Zn3BeS4 (I-42m) was studied in r2SCAN meta-GGA, where its bulk over shear modulus equals 1.96, its longitudinal sound speed equals 6.04 km/s, its transverse sound speed equals 3.33 km/s, its mean sound speed equals 3.71 km/s, its Debye temperature equals 420 K and its minimum lattice thermal conductivity equals 1.0 W/(m K).
Within r2SCAN meta-GGA, PuPt2Si2 (No. 129) is found to have a states at the Fermi level of 0.80 per eV per atom.
Ba2UVS6 (No. 225) was studied in r2SCAN meta-GGA, where its sizes of spin moments (with spin-orbit coupling, U) equals 0.87 μB, its sizes of spin moments (with spin-orbit coupling, V) equals 1.73 μB and its net spin moment (with spin-orbit coupling) equals 2.89 μB per formula unit.
Ga4SnSb2Se (I-42m) was studied in r²SCAN+rVV10, where its electrons per atom (filled shells, Ga 4s) equals 1.2, its band centre from the valence band top (filled shells, Ga 4s) equals -6.72 eV, its electrons per atom (filled shells, Ga 4p) equals 1.9, its electrons per atom (filled shells, Sn 5s) equals 1.2, its band centre from the valence band top (filled shells, Sn 5s) equals -7.48 eV and its electrons per atom (filled shells, Sn 5p) equals 2.7.